DFT results

[DFT-PBEsol] Fe2Ni4MgHgN2 (I4/mmm, #139): energy of mixing from FeNi2HgN and FeNi2MgN in the P4/mmm structure = 8.585 meV/atom, Poisson's ratio (Hill average) = 0.313, longitudinal speed of sound in a polycrystal = 5.758 km/s, transverse speed of sound in a polycrystal = 3.002 km/s, elastic Debye temperature = 449.5 K